First-principles data

Within HSE06 on r2SCAN geometries, an O atom (bonded to 1 Ga and 3 Zn; 3.32 Å from the defect) at interstitial H (charge +1; as a hydroxyl; nearest metals Zn at 2.4 Å, In at 2.7 Å, Zn at 2.9 Å, Ga at 3.0 Å and Zn at 3.0 Å) in a-InGaZnO4 (cooling rate 3 K/ps) (remark: such values missed their lab check; a learned potential made the glass; includes a lasting rearrangement of the glass) is found to have an oxygen-17 quadrupolar coupling C_Q of 2.25 MHz.